| formula | symmetry | case | theory | remark | result | experiment |
|---|---|---|---|---|---|---|
| Au3NbW2 | P4/mmm | - | PBEsol+DMFT | - | max. long-lived d moment (PM state) 0.131 μB; instantaneous d-shell moment (maximum over sites) 1.754 μB; mass enhancement m*/m 1.034 | - |
| GaMnV | I4mm | - | HSE06 | - | Debye temperature from elastic constants 548.3 K | - |
| AsS2Te | P1 | - | HSE06+D3(BJ) | - | calculated Eg^dir 1.100 eV | - |
| Ag3Cu2 | Immm | - | PBEsol | - | electronic density of states near the Fermi level (within about 0.2 eV) 0.262 states/eV per atom; Hill-averaged shear modulus GH 33.65 GPa; Hill-averaged Young's modulus 93.12 GPa; Hill-averaged Poisson ratio 0.384; vL (polycrystal) 4.170 km/s; aggregate shear-wave velocity VS 1.812 km/s | - |
| ordered SbSe1.5S0.5 | Cm | - | PET-MAD-S 1.6+D3(BJ) (machine-learned potential) | - | average volume per atom 27.2 Å3/atom | - |
| Cl4Zr | I-42m | P = 4 GPa | HSE06+D3 | - | calculated bandgap 5.30 eV | - |
| BeMgS4Zn2 | P3m1 | - | LC-ωPBE | - | average volume per atom 18.6 Å3/atom | - |
| Rb2SiF2Cl4 | C2/m | - | r2SCAN | - | average volume per atom 25.0 Å3/atom | - |
| PtSiTi | F-43m | ε_biax = +2% in the (110) plane | r2SCAN | - | density 8.697 g/cm^3; mean nearest-neighbor separation 2.544 Å; min. Ti–1NN distance 2.549 Å; distance from Ti to its farthest first-shell neighbor 2.576 Å; out-of-plane strain ε⊥ for the (110) orientation -1.639 % | - |
| ordered Cd0.25Hg0.25Zn0.5Te | P-42m | - | r2SCAN | - | formation enthalpy -0.46 eV/atom | - |
| ordered HgS0.75Te0.25 | R3m | - | Stillinger-Weber (force field) | - | Hill-averaged shear modulus GH 19.11 GPa; Hill-averaged Young's modulus 51.78 GPa; elastic constant C11 84.63 GPa; elastic constant C12 46.56 GPa; elastic constant C13 45.07 GPa; elastic constant C33 94.20 GPa | - |
| CuF6GaNa2 | C2/m | keeping the Ag2CuGaF6 lattice | r²SCAN+D4 | - | static dielectric constant 6.1 | - |
| Y2Sc2InN5 | R3m | - | PBEsol | - | elastic constant C13 96.38 GPa; elastic constant C33 358.5 GPa; elastic constant C44 105.0 GPa; Hill-averaged Poisson ratio 0.240; vL (polycrystal) 7.596 km/s; aggregate shear-wave velocity VS 4.441 km/s | - |
| 27R-CSi | - | [1-100] axis strained uniaxially by +1.5% | r²SCAN0 | - | calculated bandgap 3.81 eV | unstrained CSi (4H, P63mc): band gap 3.23 eV (indirect) |
| IO6PtRb | P312 | - | PBEsol | - | K0 56 GPa | - |
| Cu7Pd | Fm-3m | - | PET-OMat-S (machine-learned potential) | without LO-TO splitting | highest optical phonon frequency at Γ 260 cm-1 | - |
| PdV | P4/mmm | - | LDA | - | K0 241 GPa | - |
| Cu4RbS3 | P4/mmm | - | PBEsol | - | elastic constant C33 67.91 GPa; elastic constant C44 24.44 GPa; Hill-averaged Poisson ratio 0.306; vL (polycrystal) 3.990 km/s; aggregate shear-wave velocity VS 2.109 km/s; Debye temperature from elastic constants 271.3 K | - |
| LaInAl2N4 | I-4 | on the lattice of YInAl2N4 | r2SCAN | - | calculated bandgap 1.60 eV | - |
| cubic SZn | - | ε_biax = -2% in the (111) plane | r2SCAN | - | mean phonon thermal conductivity κph at a temperature of 300 K 37.75 W/(m·K); lattice contribution to the thermal conductivity normal to the c axis at 300 K 36.76 W/(m·K); lattice thermal conductivity parallel to c (300 K) 39.74 W/(m·K); average κL at 300 K (isotopically pure) 43.74 W/(m·K) | unstrained SZn (cubic, F-43m): thermal conductivity 26.6 W/(m K) (single crystal, 298 K), thermal conductivity 0.27 W/(cm K) (300 K); unstrained SZn (zincblende, F-43m): thermal conductivity 26.5 W/(m K) (273 K) |
| BrOSr | C2/m | keeping the CaOBr lattice | r²SCAN+D3(BJ) | - | calculated Eg^dir 3.535 eV | - |
| F6GeLiNa | P312 | - | PBEsol | - | lowest optical phonon frequency at Γ (imaginary shown as negative) 117.3 cm-1; direction-averaged optical dielectric constant 1.975; polarization-averaged long-wavelength refractive index 1.405; ne − no -0.027 | - |
| BCl2CsO3Zn2 | R32 | - | r2SCAN | without LO-TO splitting | highest optical phonon frequency at Γ 1255 cm-1 | - |
| CdMgS3Sn | P3m1 | - | PET-OMat-S (machine-learned potential) | - | Hill-averaged shear modulus GH 29.37 GPa; Hill-averaged Young's modulus 76.42 GPa; elastic constant C11 100.9 GPa; elastic constant C12 42.67 GPa; elastic constant C13 45.40 GPa; elastic constant C33 107.2 GPa | - |
| CCuNTe | P6_3mc | - | PBEsol | - | direction-averaged optical dielectric constant 5.434; polarization-averaged long-wavelength refractive index 2.331 | - |
| anatase-type O2Sn | I4_1/amd | - | r2SCAN | - | maximum zone-centre phonon frequency ω_max of the modelled cell 748.4 cm-1 | - |
| CaO3Sr2 | P-3m1 | ε_biax = +0.5% in the (0001) plane | PET-OMat-S (machine-learned potential) | - | lowest optical phonon frequency at Γ (imaginary shown as negative) 92.71 cm-1; mean phonon thermal conductivity κph at a temperature of 300 K 5.598 W/(m·K); lattice contribution to the thermal conductivity normal to the c axis at 300 K 5.482 W/(m·K); lattice thermal conductivity parallel to c (300 K) 5.827 W/(m·K); average κL at 300 K (isotopically pure) 5.613 W/(m·K) | - |
| C3TiVW | P3m1 | ε_biax = -1% in the (10-10) plane | PBEsol | - | average volume per atom 9.5 Å3/atom | - |
| F4INO | I4cm | P = 3 GPa | r²SCAN+D4 | - | calculated bandgap 1.27 eV | - |
| Ga2Ni4ScZr | P-6m2 | - | LDA | - | average volume per atom 13.7 Å3/atom | - |
| AlGaSb2O8 | P2 | +0.5% biaxial strain in the (001) plane | r²SCAN+rVV10 | - | strain energy 0.635 meV/atom; mean in-plane stress σ∥ (positive = tensile) 1.974 GPa | - |
| PbSe2 | I4/mcm | - | ωB97X | - | average volume per atom 28.4 Å3/atom | - |